According to PBEsol, rock salt silver chloride has a unit-cell edge length a of 5.445 angstrom, a D$_{calc}$ of 5.898 g/cm^3, a mean nearest-neighbour distance of 2.722 angstrom, a minimum first-shell distance around Cl of 2.722 angstrom and a maximum first-shell Cl–neighbour separation r$_{max}$ of 2.722 angstrom. As measured, it has a = 5.549 Å (chlorargyrite) and a density of 5.56 g/cm³ (face centered cubic).

At the PBE level, CuInTe$_2$ (copper indium telluride) (C2/m) (-1% isotropic strain within the (100) plane) shows a unit-cell edge length a of 7.238 angstrom, a b of 4.108 angstrom, a c-axis lattice parameter of 7.131 angstrom, a D$_{calc}$ of 7.187 g/cm^3, a mean nearest-neighbour distance of 2.854 angstrom and a minimum first-shell distance around In of 3.044 angstrom. In experiments on unstrained CuInTe2 (chalcopyrite, I-42d), the density is 6.1 g/cm³.

According to r2SCAN, LaYLu$_2$O$_6$ (Pm) has a unit-cell edge length a of 5.861 angstrom, a b of 3.642 angstrom, a c-axis lattice parameter of 6.524 angstrom, a D$_{calc}$ of 8.036 g/cm^3, a mean nearest-neighbour distance of 2.241 angstrom and a conventional-cell β of 91.06 degrees.

According to PBEsol, CuPt-type In$_{0.5}$Ga$_{0.5}$P (P = 4.5 GPa) has a unit-cell edge length a of 3.924 angstrom, a c-axis lattice parameter of 19.36 angstrom, a D$_{calc}$ of 4.759 g/cm^3, a mean nearest-neighbour distance of 2.361 angstrom, a minimum first-shell distance around P of 2.308 angstrom and a maximum first-shell P–neighbour separation r$_{max}$ of 2.495 angstrom.

According to PBE, Sc$_2$GeSiO$_7$ (Cm) (P = 8 GPa) has a unit-cell edge length a of 6.436 angstrom, a b of 8.506 angstrom, a c-axis lattice parameter of 4.786 angstrom, a D$_{calc}$ of 3.917 g/cm^3, a mean nearest-neighbour distance of 1.746 angstrom and a minimum first-shell distance around O of 1.604 angstrom.

According to PBEsol, LiGaSe$_2$ (lithium gallium selenide) (R3m) has a unit-cell edge length a of 3.998 angstrom, a c-axis lattice parameter of 20.05 angstrom, a D$_{calc}$ of 4.211 g/cm^3 and a mean nearest-neighbour distance of 2.384 angstrom. Experiment gives LiGaSe2 (Pna21) a density of 4.24 g/cm³ (single crystal, calculated from X-ray cell).

At the PBEsol level, a free-standing 2D crystal of MoS$_2$ (molybdenum disulfide) shows a unit-cell edge length a of 3.140 angstrom, a mean nearest-neighbour distance of 2.391 angstrom and a vertical height h between the lowest and highest atoms of 3.118 angstrom.

At the rev-vdW-DF2 level, PtPdSe2S2 (P-1) (-2% uniaxial strain along [001]) shows a unit-cell edge length a of 5.614 angstrom, a b of 5.722 angstrom, a c-axis lattice parameter of 7.764 angstrom, a D$_{calc}$ of 6.979 g/cm^3, a mean nearest-neighbour distance of 2.310 angstrom and a minimum first-shell distance around S of 2.129 angstrom.

According to PBEsol, ordered W$_{1.5}$Mo$_{1.5}$BP (Amm2) (-1% isotropic strain within the (001) plane) has a unit-cell edge length a of 3.040 angstrom, a b of 9.663 angstrom, a c-axis lattice parameter of 8.508 angstrom, a D$_{calc}$ of 12.26 g/cm^3, a mean nearest-neighbour distance of 2.267 angstrom and a minimum first-shell distance around W of 2.295 angstrom.

According to PBE+U, LiAgFe$_2$O$_4$ (Imma) has a unit-cell edge length a of 6.165 angstrom, a b of 6.349 angstrom and a c-axis lattice parameter of 8.885 angstrom.

At the r2SCAN level, ordered ScIn$_{0.5}$Al$_{0.5}$O$_3$ (P$\bar{6}$m2) shows a unit-cell edge length a of 3.387 angstrom, a c-axis lattice parameter of 11.77 angstrom, a D$_{calc}$ of 4.654 g/cm^3 and a mean nearest-neighbour distance of 1.998 angstrom.

At the PBE level, MgZn5O6 (P3m1) shows a unit-cell edge length a of 3.291 angstrom, a c-axis lattice parameter of 15.83 angstrom, a D$_{calc}$ of 5.003 g/cm^3, a mean nearest-neighbour distance of 2.000 angstrom, a minimum first-shell distance around Mg of 1.985 angstrom and a maximum first-shell Mg–neighbour separation r$_{max}$ of 1.998 angstrom.

At the PBEsol level, Cd3ZnSe3Te (P3m1) shows a unit-cell edge length a of 4.300 angstrom, a c-axis lattice parameter of 14.08 angstrom, a D$_{calc}$ of 5.652 g/cm^3 and a mean nearest-neighbour distance of 2.589 angstrom.

According to PBEsol, Mo$_2$Re$_2$ZnAl (Cm) (+3.6% isotropic strain within the (100) plane) has a unit-cell edge length a of 9.179 angstrom, a b of 3.238 angstrom, a c-axis lattice parameter of 6.500 angstrom, a D$_{calc}$ of 12.08 g/cm^3, a mean nearest-neighbour distance of 2.660 angstrom and a minimum first-shell distance around Zn of 2.712 angstrom.

According to PBEsol, Ba2BiTaO6 (R-3) (+1% uniaxial strain along [0001]) has a unit-cell edge length a of 6.070 angstrom, a c-axis lattice parameter of 14.79 angstrom, a D$_{calc}$ of 8.025 g/cm^3, a mean nearest-neighbour distance of 2.174 angstrom, a minimum first-shell distance around O of 1.997 angstrom and a maximum first-shell O–neighbour separation r$_{max}$ of 1.997 angstrom.

According to PBE+U, Li$_3$Cd$_2$VO$_6$ (C2/m) has a unit-cell edge length a of 5.460 angstrom, a b of 9.906 angstrom, a c-axis lattice parameter of 5.180 angstrom and a conventional-cell β of 108.5 degrees.